Computed values

We ran RPBE on r²SCAN+rVV10 geometries on a short-circuited Pt(111)/wurtzite Al₀.₆₇Sc₀.₃₃N(0001)/Pt(111) capacitor (8 cation planes thick, ordered alloy with zigzag chains of the rarer cation, fcc Pt strained to fit the film, abrupt single-domain model, with W in place of the metal of the electrode's first plane at its top interface, at the bottom electrode) (remark: the same calculation in r2SCAN+rVV10 missed its lab check; an electrode reconstructed; includes any change in the interface's bonding) and found that its ΔΦB for electrons (P away from electrode − P toward electrode) is -0.45 eV.
We ran RPBE//rev-vdW-DF2 on the reaction Ir(MeCp)(chd)(g) + 9/4 N2H4(g) → Ir(s) + C6H6(g) + 9/2 HCN(g) + 15/4 H2(g) + 3/2 CH4(g) (chd: 1,3-cyclohexadiene) (remark: this method missed its lab check, putting depositions too far uphill) and found that its electronic energy of reaction is 1.85 eV, its free energy of reaction, ΔGr, at 200 °C and a partial pressure of 1 bar for each gas is -4.60 eV, its free energy of reaction, ΔGr, at 300 °C and a partial pressure of 1 bar for each gas is -5.68 eV and its free energy of reaction, ΔGr, at 400 °C and a partial pressure of 1 bar for each gas is -6.77 eV.
When subsurface S_i in Mo₃Si(110) (Si termination) (S: 1.5 at./nm², strongest-binding site ≤ 2.15 Å deep) is calculated with rev-vdW-DF2 (remark: this method missed its lab check on pure metals; a host atom moved far off its site; metastable, as a structure with a displaced host atom lies lower), the reaction energy for H₂S(g) → S(absorbed) + H₂(g) (negative if exothermic) is 2.59 eV and the energy with respect to surface-adsorbed S is 4.44 eV.
When the band of the O-H stretch of hydrogen-bonded OH bonded to Si (one mode per cell) at the reacting site after the step O-HfCl3* + iPrOH → O-HfCl2(OiPr)* + HCl (earlier: HfCl4 binds at O-H and loses Cl as HCl) on α-cristobalite SiO2(101) with 4.9 single silanols per nm² (1.6 nm² cell) is calculated with rev-vdW-DF2 (remark: the product may have lower forms), the mean internuclear distance r of the bonds taking part in the stretch is 0.985 Å.
When thermal ALD of Rh on Rh(100) from Rh(CH2CHCH2)3, then H2O (doses: 10 Pa for 2 s then 100 Pa for 10 s, with 5 s purges) is calculated with a mean-field microkinetic model on optB88-vdW//rev-vdW-DF2 (worse than guessing on published processes) (remark: this model missed its lab check; the precursor already loosens a ligand as it lands; the model has no sink for the precursor's carbon, so any that stays limits growth; saturation is unsure, as dense layers rebuild the surface; self-limited growth, with solid C favoured), the net Rh atom uptake per ALD cycle at 200 °C is 0.52 atoms/nm².
When the surface step Al(acac)(CH₃)₂* → Al(acac)(CH₃)* + CH₃* over Cu(111) (acac: acetylacetonate) is calculated with optB88-vdW//rev-vdW-DF2 (remark: this method puts whole depositions too far uphill), the energy of reaction with all species adsorbed separately is -0.06 eV.
We ran PBEsol on HSE06 geometries on the (Hᵢ–Hf_Al) defect complex in AlN (charge -1, spin 1/2, about C1 symmetry, nucleus: Al with 4 N at 1.88 to 1.90 Å, 3.2 Å from the atom with the most spin) (remark: the sign means little, as η is near 1) and found that its quadrupole coupling constant CQ(²⁷Al) is 1.88 MHz.
When an ordered monolayer of the amine C6H7N (R-NH2 → RNH2*, R = phenyl) on bare Ti(0001) surface (Γ = 3.37 molecules nm⁻², 1/cell) is calculated with BEEF-vdW on rev-vdW-DF2 geometries (remark: not checked against measurements; r2SCAN+rVV10's magnetism here may be an artefact; a ring has leant over, and binds through its carbons; without spin, though the layer may be magnetic), the average reaction energy per adsorbate (uncoated surface and gas as reference, negative = favourable) is -1.88 eV.
We ran HSE06 on the (v_Al–Hf_Al) defect complex in α-Al₂O₃ (space group R3̄c) (lowest formation energy configuration for each q) (remark: not checked against measurements) and found that its hydrostatic strain-induced shift in formation energy for charge state q = -2 at ΔV/V = -1.5%, with EF at the valence band maximum is 334 meV, its hydrostatic strain-induced shift in formation energy for charge state q = -2 at ΔV/V = +1.5%, with EF at the valence band maximum is -340 meV, its E_form(ε_biax = -2%) − E_form(ε_biax = 0), (001) plane, q = -2, EF = EV is 277 meV, its E_form(ε_biax = +2%) − E_form(ε_biax = 0), (001) plane, q = -2, EF = EV is -830 meV, its formation energy at -1% strain under [100] uniaxial stress relative to the unstrained crystal, charge state -2, energetically most favourable orientation, Fermi level at the valence band maximum is 1 meV and its formation energy at +1% strain under [100] uniaxial stress relative to the unstrained crystal, charge state -2, energetically most favourable orientation, Fermi level at the valence band maximum is -172 meV.
We ran DD-PBE0 on r²SCAN geometries on one additional Ca atom in an amorphous borosilicate network with four B atoms per 15 Si atoms (for q = 0, averaged over cells with only the lowest-energy site of each counted) (remark: not checked against measurements; the glass is a bond-switching model) and found that its solution energy relative to a free Ca atom is -2.23 eV.
We ran r²SCAN+rVV10 on the reaction Si-CH3 + CH3OH → Si-OCH3 + CH4 of one molecule with one Si-CH3 bond in carbon-doped oxide (SiCOH) with one CH3 for every three Si (amorphous Si₃₀C₁₀O₅₅H₃₀ model) (attack at the Si of one SiO3C1 unit, 1.83 Å bond picked for low saddle-point energy, leaving C attached to 3 H and 1 Si at 108°, 112° and 113° to this bond) (remark: not checked against measurements; the glass is a bond-switching model) and found that its energy of the pre-reaction complex relative to the gas-phase molecule and the bare glass is -0.51 eV.
When the band of the rock of CH3 bonded to N (mixed with the antisymmetric N-C stretch of CH3 bonded to N; the 3rd highest in wavenumber of 3 such; 6 modes per cell) at the reacting site after the step Ge-H* + Hf(NMe2)4 → Ge-Hf(NMe2)3* + HNMe2 on hydrogen-terminated germanium (111) with one hydrogen atom on every surface atom (slab model with a cell area of 1.2 nm²) is calculated with r²SCAN+rVV10 (remark: the product may have lower forms), the harmonic frequency ω of the band's lowest-frequency mode is 1077 cm-1 and the maximum harmonic wavenumber among the band's modes is 1095 cm-1.
We ran HSE06 on r²SCAN geometries on a Ga atom (bonded to 4 O; 3.50 Å from the defect) at interstitial H (charge -1; as a hydroxyl; nearest metals Ga at 2.2 Å, In at 2.6 Å, Ga at 2.8 Å, Ga at 2.8 Å and Ga at 3.1 Å) in In-Ga-O in the amorphous phase (In:Ga at. ratio 1:5) (remark: such values missed their lab check; a learned potential made the glass; metals trap two of the electrons, and in HSE06 such forms are almost never as stable as charge +1; includes a lasting rearrangement of the glass) and found that its NQCC C_Q for Ga-71 is 21.5 MHz.
When Sc_Sn in rutile O₂Sn (space group P4₂/mnm) (charge state +1, spin S = 1, roughly C2v local symmetry) is calculated with DD-PBE0 on HSE06 geometries, the total spin population on the O atoms is 2.05 electrons, the total spin population on the Sc atoms is -0.02 electrons and the total spin population on the Sn atoms is -0.03 electrons.
When the surface step SiCl₃OCH(CH₂N(CH₃)₂)(CH₃)* → dmap* + SiCl₃* on the Ni/Si-terminated NiSi(010) surface (axes b < a < c) (dmap: 1-dimethylamino-2-propoxide) is calculated with optB88-vdW//rev-vdW-DF2 (remark: not checked against measurements; the surface itself rearranges), the energy of reaction with all species adsorbed separately is -0.91 eV.
We ran r²SCAN on r²SCAN+rVV10 geometries on an N atom (in C12H33HfN4; bonded to 2 C and Hf, and to Hf of the surface) of reacted Hf(NEtMe)4 (turned into C12H33HfN4 (with H from the slab, on Hf and O)) on hydroxylated monoclinic HfO2(-111), with 2.3 terminal OH, 2.3 bridging OH and 2.3 H2O per nm² (coverage 0.76 per nm²) (remark: other products may be lower) and found that its Bader effective charge of nitrogen in the ground state is -1.26 e, its final-state partial charge on N from Bader analysis, including the charge of the core hole is -1.19 e and its extra electrons in the adsorbate's Bader volumes with the core hole relative to the ground state (overestimate of charge transfer) is 0.18.
We ran rev-vdW-DF2//r²SCAN+rVV10 on the reaction O-H* + O-TiCl3* → (O)2TiCl2* + HCl (later ligand exchange; following O-H* + TiCl4 → O-TiCl3* + HCl; the grafted Ti is bonded to one O and one OH of the surface) on OH-terminated amorphous InGaZnO₄ (6.9 OH nm⁻²) (computational cell spanning 1.16 nm^2) (remark: not checked against measurements; one patch of a glass that a learned potential made) and found that its E(separated products) − E(initial state) is 0.69 eV, its E_adsorbed products − E_reactants, before desorption is 0.32 eV and its gaseous product desorption energy is 0.37 eV.
When the reaction 82/5 CuAl(s) + Cu(dmap)2(g) → 29/15 Cu9Al4(s) + 2/3 Al2O3(s) + 4/3 Al4C3(s) + 2 AlN(s) + 6 CH4(g) (dmap: 1-dimethylamino-2-propoxide) is calculated with optB88-vdW//rev-vdW-DF2 (remark: this method missed its lab check, putting depositions too far uphill), the electronic energy of reaction is -17.95 eV, the free energy of reaction, ΔGr, at 200 °C and a partial pressure of 1 bar for each gas is -21.49 eV, the free energy of reaction, ΔGr, at 300 °C and a partial pressure of 1 bar for each gas is -22.09 eV and the free energy of reaction, ΔGr, at 400 °C and a partial pressure of 1 bar for each gas is -22.69 eV.
We ran PBEsol at r²SCAN's lattice on N on O's site in cubic Sc2O3 (space group Ia-3) (charge +4, C1 symmetry, local vibrational mode: the 2nd highest of 2, an asymmetric O-N-O stretch) (remark: its lab check passed, but had no case like this) and found that its ω_harm is 956 cm-1.
When gaseous Ir(Me-amd)(CO) (name: carbonyl(N,N'-dimethylacetamidinato)iridium) is calculated with binary-encounter-Bethe (BEB) theory on G0W0 levels//ωB97X-D3(BJ) (remark: not checked against measurements), the 50 eV total electron ionisation (EI) cross-section is 26.1 Å², the 70 eV total electron ionisation (EI) cross-section is 27.4 Å², the 100 eV total electron ionisation (EI) cross-section is 26.6 Å², the 200 eV total electron ionisation (EI) cross-section is 21.3 Å², the 500 eV total electron ionisation (EI) cross-section is 12.6 Å² and the 1000 eV total electron ionisation (EI) cross-section is 7.66 Å².
When Cr_Ti in rutile (O₂Ti) (q = +1, S = 1/2, approximately C1 symmetry) is calculated with DD-PBE0 on HSE06 geometries, the total spin population on the Cr atoms is 1.08 electrons, the total spin population on the O atoms is -0.13 electrons and the total spin population on the Ti atoms is 0.04 electrons.
When a polar Pca2_1 Hf₀.₅Zr₀.₅O₂(001) slab between the Ta faces of two TaN(111) electrodes shorted together (8 cation planes thick, ordered alloy, rock-salt TaN strained to fit the film, abrupt single-domain model, polarization counted from cubic fluorite, with 1/2 O removed and 1/2 F added for each outermost cation at its top interface, polarized away from the top interface) is calculated with r²SCAN+rVV10 (remark: not checked against measurements; an electrode reconstructed in the reference capacitor; includes any change in the interface's reconstruction), the energy change from the stoichiometric interface (relative to O2 and F2 at 0 K, uncorrected) is 0.82 eV per O replaced.
We ran r²SCAN+rVV10 on the reaction MoO2Cl2 → MoO2Cl* + Cl* (dissociative adsorption) on bare cubic TaN(100), distorted (1.54 nm² cell) (remark: its electronic state is in doubt; other bonds change too; the ideal slab's distortion is peculiar to this cell; the saddle may be that of another motion) and found that its change in activation energy on including ZPE, with the adsorbed state as the initial state is 0.01 eV and its difference in zero-point energy between the transition state and the separated reactants is 0.06 eV.
When Liᵢ in cubic O₃SrTi (space group Pm3̄m) is calculated with HSE06, the d_min(Li–O), q = +1 is 1.88 Å.
We ran PBEsol on Ru (space group Fm3̄m) (under equibiaxial tensile strain in the (110) plane, relaxed along the normal) (remark: not checked against measurements; in r2SCAN an instability sets in before the peak) and found that its theoretical strength σth under biaxial loading (first maximum of true stress vs. strain) is 47.5 GPa and its engineering strain at the ideal biaxial strength is 14 %.
When the (v_O–N_O) defect complex in cubic O₃Y₂ (space group Ia3̄) (charge 0, spin 1/2, about C1 symmetry, nucleus: O with 4 Y at 2.23 to 2.30 Å, 2.23 Å from the atom with the most spin) is calculated with HSE06, the isotropic hyperfine parameter a for ¹⁷O is -7.79 MHz, the axial component of the ¹⁷O hyperfine tensor, (A∥ − A_iso)/2 is -1.57 MHz, the ¹⁷O NQCC is -0.79 MHz, the asymmetry parameter η is 0.46, the Voronoi spin population of the atom is 0.010 electrons and the s-orbital spin population in the atom's PAW sphere is 0.001 electrons.
When Ru at the Σ11(113)[11̄0] STGB in bcc Mo (sitting substitutionally on Mo positions, solute excess counted as 3.04 solute atoms per nm²) is calculated with PBEsol + Landauer transport (remark: the same calculation in r2SCAN missed its lab check on pure metals' clean boundaries; may not be converged), the solute-induced increase in specific grain boundary resistance is 0.094 fΩ m², the RA is 0.911 fΩ m², the mean electron reflection probability is 53.4 % and the ballistic Landauer conductance per unit area is 0.5863 ×10¹⁵ S/m².
We ran r²SCAN+rVV10 on one NH3 molecule in GeO₂ (amorphous) (lowest-energy solute site in one amorphous cell, centred 2.54 Å from the nearest atom of the solute-free host, minimum solute–host separation r(H–O) = 1.79 Å) (remark: not checked against measurements; a learned potential made the glass) and found that its solution energy (relative to the free gas, negative if bound) is -1.45 eV and its zero-point energy correction to the solution energy is 0.16 eV.
We ran LAK ΔSCF on r²SCAN geometries on a Ga atom (neighbours O at 1.84, 1.89 and 1.91 Å; H at 1.55 Å; nearest metal Zn at 2.95 Å; 1.55 Å from the defect) at an O vacancy holding one H (charge +1; as H on metal; the missing O was bonded to 1 In and 2 Ga; nearest metals Ga at 1.8 Å, Ga at 2.2 Å, In at 3.3 Å, In at 3.4 Å and Ga at 3.5 Å) in amorphous multicomponent oxide with In, Ga and Zn cations in a mole ratio of 1:2:1 (remark: not checked against measurements; a learned potential made the glass; without the cell's charged background, about 0.2 eV higher per unit of positive charge) and found that its Ga 2p core-level binding energy shift relative to the Ga average in the defect-free film is -0.15 eV.
We ran PBEsol on Y-doped polar orthorhombic HfO₂ (Pca2₁) with Y on 6.25% of cation sites and charge-compensating vacancies on 1.56% of O sites ((111)-oriented film at -3% epitaxial strain, biaxial, one Hf₃₀Y₂O₆₃ special quasirandom structure, uniform switching through the Pbcm phase, oxygen ions passing through the cation planes) (remark: the same calculation in r2SCAN+rVV10 missed its lab check; real films switch at far lower fields) and found that its forward intrinsic coercive field (maximum-slope estimate from the switching path) is 15.8 MV/cm and its backward-switching intrinsic Ec, from the steepest gradient of the energy–polarization path is 15.7 MV/cm.
When SiHCl₃(ads) → SiHCl₂(ads) + Cl(ads) on tetragonal MoSi₂(112) (Si termination, Cl precoverage 8.1 nm⁻²) (periodic surface cell of 1.24 square nanometres) is calculated with rev-vdW-DF2 (remark: the layer has a lower arrangement that the search missed; the surface itself rearranges; the layer rearranges into a higher form than its reference, and a lower one may exist; may include a further rebuilding of the surface), the dTS(Si-Cl), breaking bond is 2.42 Å, the magnitude of the TS imaginary frequency with the slab atoms held fixed is 149 cm-1, the net Bader charge of the adsorbate at the transition state is -0.28 e and the ZPE correction to the forward barrier is -0.03 eV.
When a freestanding 0.73 nm thick membrane with (001) surface orientation, made of Si₂Zr (space group Cmcm) (number of atomic layers: 4, T: 300 K, transport axis: [100]) is calculated with PBEsol on rescaled r²SCAN geometries (remark: not checked against measurements), the ballistic conductance per unit width G/W is 3.80 G₀/nm, the Sharvin conductance per unit area is 0.405 ×10¹⁵ S/m², the conductance per unit cross section relative to bulk in the ballistic limit is 1.19 and the (σ/τ)/(σ/τ)_bulk at equal constant τ is 0.879.